Simulation summary

a-GaZnO (Ga:Zn = 5:1), Ga atom (bonded to 4 O at 1.79 to 1.91 Å), defect-free, quenched sample 3 by DFT-r2SCAN (remark: such values missed their lab check; a learned potential made the glass) -> ⁷¹Ga quadrupolar coupling constant C_Q -23.6 MHz, asymmetry η$_Q$ of the quadrupole coupling tensor 0.68
amorphous In-Ga oxide (In:Ga = 1:2), Ga atom (bonded to 5 O at 1.82 to 2.00 Å), defect-free, quenched sample 5 by HSE06 on r²SCAN geometries (remark: such values missed their lab check; a learned potential made the glass) -> ⁷¹Ga quadrupolar coupling constant C_Q -8.2 MHz
amorphous In-Ga-Zn oxide (In:Ga:Zn = 1:2:1), Ga atom (bonded to 5 O at 1.87 to 2.18 Å), defect-free, quenched sample 5 by DFT-r2SCAN (remark: such values missed their lab check; a learned potential made the glass) -> ⁷¹Ga quadrupolar coupling constant C_Q 8.9 MHz, asymmetry η$_Q$ of the quadrupole coupling tensor 0.31
amorphous phase of In-Ga-Zn-O with 1:3:6 cation stoichiometry, Ga atom (bonded to 4 O; 3.87 Å from the defect) at interstitial H (charge -1; as H on metal; nearest metals Zn at 1.7 Å, Ga at 1.7 Å, Zn at 2.5 Å, Zn at 2.9 Å and Zn at 3.1 Å) by HSE06 on r²SCAN geometries (remark: such values missed their lab check; a learned potential made the glass; usually not the lowest form at this charge) -> ⁷¹Ga quadrupolar coupling constant C_Q -19.0 MHz